Calculated properties

| Crystal | Symmetry | Method | Remark | Result |
|---|---|---|---|---|
| C14H26N4 | P-1 | r²SCAN+rVV10 shifted to the HSE06 gap | - | refractive index at long wavelengths 1.75; electronic permittivity 3.07; refractive index at 589 nm 1.84; birefringence at long wavelengths 0.422; birefringence at 589 nm 0.589; onset of direct absorption at 1 per μm 3.49 eV |
| AgCrF5 | C2/m, No. 12 | r²SCAN+U | - | mean electron mass 1.90 m_e |
| KCu2MnCl8 | P-1, No. 2 | HSE06 | - | calculated least direct gap 1.70 eV |
| RbBa2US5 | Immm, No. 71 | r²SCAN+rVV10 | - | energy above hull 9 meV/atom; cohesive energy 4.97 eV/atom; density 4.38 g/cm³; formation energy with spin-orbit coupling -2.013 eV/atom |
| Ni(BrO4)2·6H2O | P-3, No. 147 | r²SCAN+rVV10 | - | gap slope with pressure -59.4 meV/GPa; calculated gap slope with log volume 1.49 eV; calculated least direct gap slope with log volume 1.50 eV; log moment slope with log volume -0.01; hydrostatic bulk modulus 25.1 GPa |
| CaAu3Al7 | R-3c, No. 167 | r2SCAN | - | interband ε2 (3 eV) 19; interband ε2 (5 eV) 5.5 |
| Ta3NbMn4 | Pmmm | r2SCAN | - | shear modulus 123 GPa; Young's modulus 317 GPa; Poisson ratio 0.29; density 12.6 g/cm³; hydrostatic bulk modulus 249 GPa; universal anisotropy index 0.54 |
| Ni2CoSe6 | C2/m, No. 12 | r²SCAN+rVV10 | elastically unstable | elastic constant (C46) 4.0 GPa |
| Na3Bi3PaSe8 | R-3m | HSE06 | - | calculated band gap 1.51 eV |
| NiPtSnO6 | P42nm | r²SCAN+U | - | log moment slope with log volume 3.26; hydrostatic bulk modulus 159 GPa |
| Na4FeH6 | P4/mnc, No. 128 | r2SCAN | - | electron mass (in the ab plane) 0.88 m_e; electron mass (along c) 1.5 m_e |
| LiLaSnTe3 | P21/m, No. 11 | r²SCAN+rVV10 | - | nearest neighbours (Li–Te) 2.76 Å; nearest neighbours (Sn–Te) 3.05 Å; nearest neighbours (La–Te) 3.28 Å |